formula & system & method & remark & energy relative to AbC AccA stacking [meV per unit cell] & vdW gap d$_{vdW}$ (atomic plane to atomic plane) [Å] & electrostatic potential difference (vacuum above minus vacuum below) [mV] & interlayer shear mode (SM) frequency for rigid layers [cm^-1] & rigid-layer LBM frequency [cm^-1] & areal density of electrons transferred from the bottom to the top layer [×10¹² cm⁻²] \\
\hline
bilayer of GaSe-type Ga2SSe (Se-Ga-Ga-S from the bottom) on ZrS2 in AbC BaaB stacking & sites lettered from the bottom, anions in capitals, strained to a common lattice & r2SCAN+rVV10 & not checked against measurements & 14.45 & 3.229 & -208.3 & 12.7 & 31.6 & -0.45 \\